Calculated properties

formula  space group  method  calculated band gap [eV]
TaNbSi2N6  P21/c  r2SCAN meta-GGA  1.63
Zn5Fe18O32  I-4  r2SCAN+U  1.79